Simulation summary

tetragonal HgIn₂S₄ (space group I4₁/amd), neutral S self-interstitial, 28-site supercell
functional: GGA-PBEsol
remark: doubtful
net spin moment of the cell: 0.111 μB
largest spin moment on one atom: 0.031 μB

wurtzite ZnS (space group P63mc), Nb substituting for Zn, 1 in 18
functional: r²SCAN
net spin moment of the cell: 2.998 μB
largest spin moment on one atom: 1.692 μB

Cd4MnSe4Te (space group I-4), As substituting for Te, 1 in 4
functional: r²SCAN
net spin moment of the cell: 19 μB
largest spin moment on one atom: 4.397 μB

hexagonal Ba₃CaRu₂O₉ (space group P6₃/mmc), neutral Ca on the Ba site (site 1 of 2), 30-site supercell
functional: r²SCAN
remark: not the ground state; doubtful: a missing or small moment may come from starting with too little spin, or none
net spin moment of the cell: 8 μB
largest spin moment on one atom: 1.113 μB

orthorhombic Sr₂SnO₄ (space group Cmce), Ga dopant on a Sn site, 1 out of 4
functional: WC
net spin moment of the cell: 0.998 μB
largest spin moment on one atom: 0.213 μB

thortveitite-type Y₂Si₂O₇, vanadium dopant on a Si site, 1 out of 6
functional: r²SCAN
net spin moment of the cell: 1 μB
largest spin moment on one atom: 0.776 μB

hexagonal Mg₁₅Mn (space group P6̄m2), Au dopant on a Mg site (site 2 of 5), 1 out of 30
functional: HISS
remark: doubtful
net spin moment of the cell: 8.378 μB

tetragonal Ga₂Se₂Te (space group I4₁md), Pb dopant on a Ga site, 1 out of 12
functional: r²SCAN
net spin moment of the cell: 1.001 μB
largest spin moment on one atom: 0.271 μB

monoclinic CaCrF₅ (space group C2/c), Lu dopant on a Ca site, 1 out of 4
functional: OFR2
net spin moment of the cell: 13 μB
largest spin moment on one atom: 3.128 μB

trigonal Se (space group P3₁21), Mn substitutional, Mn doping level: 3.7%
functional: GAM
remark: doubtful: the moment doesn't fit the electron count, so bands are partly filled on this k-mesh
net spin moment of the cell: 3.219 μB
largest spin moment on one atom: 3.725 μB

orthorhombic BaBF₅ (space group Pmn2₁), Si dopant on a B site, 1 out of 4
functional: GGA-PBEsol
net spin moment of the cell: 1 μB
largest spin moment on one atom: 0.162 μB

monoclinic MgZrTa₂O₈ (space group P2), F dopant on an O site (site 2 of 4), 1 out of 16
functional: r²SCAN
net spin moment of the cell: 1 μB

tetragonal V₃Mn₂Fe (space group P4/mmm), Cr dopant on a Mn site, 1 out of 8
functional: optPBE-vdW
remark: doubtful
net spin moment of the cell: 2.308 μB

orthorhombic YScO₃ (space group Imma), Ba dopant on an Y site, Ba doping level: 25%
functional: r²SCAN
net spin moment of the cell: 1 μB
largest spin moment on one atom: 0.639 μB

SrRu2O6 (space group P-31m), Si substituting for O, 5.56% Si
functional: revTPSS
remark: doubtful: the moment doesn't fit the electron count, so bands are partly filled on this k-mesh
net spin moment of the cell: 5.824 μB
largest spin moment on one atom: 1.323 μB

B-V2O5 (space group C2/c), N substituting for O (site 1 of 3), 3.33% N
functional: GGA-PBEsol
remark: doubtful: the cell isn't fully relaxed
net spin moment of the cell: 1 μB
largest spin moment on one atom: 0.535 μB

orthorhombic K₂H₂AlOF₅ (space group Cmcm), Hg dopant on an Al site, 1 out of 4
functional: r²SCAN
net spin moment of the cell: 1 μB
largest spin moment on one atom: 0.344 μB

2H-WTe₂ (space group P6₃/mmc), Ru dopant on a W site, Ru doping level: 25%
functional: r²SCAN+rVV10+SOC
remark: doubtful: the moment doesn't fit the electron count, so bands are partly filled on this k-mesh
net spin moment of the cell: 0.955 μB
largest spin moment on one atom: 0.646 μB
largest orbital moment on one atom, in size: 0.022 μB

trigonal NbVI₆ (space group P3̄1m), neutral I self-interstitial, 24-site supercell
functional: r²SCAN+D3(BJ)-ATM
remark: doubtful: the moment doesn't fit the electron count, so bands are partly filled on this k-mesh
net spin moment of the cell: 5.205 μB
largest spin moment on one atom: 2.483 μB

ferroelectric orthorhombic HfO₂, W dopant on a Hf site, 1 out of 8
functional: TASK
net spin moment of the cell: 1.997 μB
largest spin moment on one atom: 1.654 μB

tetragonal CrOF₃ (space group P4₁), neutral F vacancy (site 2 of 3), 40-site supercell
functional: GGA-PBEsol
net spin moment of the cell: 9 μB

zircon-type BiVO₄, Ni dopant on a Bi site, 1 out of 8
functional: r²SCAN
net spin moment of the cell: 3 μB
largest spin moment on one atom: 1.934 μB

monoclinic Mg₂Cd₃S₂Se₃ (space group Cm), Cu dopant on a Mg site (next to 1 S and 3 Se), 1 out of 6
functional: GGA-PBEsol
remark: doubtful: it relaxed to a cell whose proportions differ from the given one's by over 8%
net spin moment of the cell: 0.321 μB
largest spin moment on one atom: 0.104 μB

rhombohedral NaAg₂InCl₆ (space group R3), Cd dopant on an In site, Cd doping level: 25%
functional: r²SCAN
remark: doubtful
net spin moment of the cell: 0.249 μB
largest spin moment on one atom: 0.035 μB